Simulation summary

Calculations on LiNaHgF$_{6}$ (P312) with SevenNet-0 (machine-learned potential) (remark: doubtful: it relaxed to a cell whose proportions differ from the given one's by over 8%) yield a formation energy of -1.7 eV per atom.
Calculations on Ca2BaTe3 (P-3m1) with r²SCAN yield a mean electron effective mass of 0.38 electron masses.
Calculations on NiPdAg4 (Pmmm) (on the lattice of PtPdAg4) with HSE yield a lowest optical phonon at the zone centre (negative if imaginary) of 41.19 cm⁻¹.
With RPA@r2SCAN, we obtain for KBiS$_{2}$ (P$\bar{3}$m1) a formation energy of -0.9 eV per atom.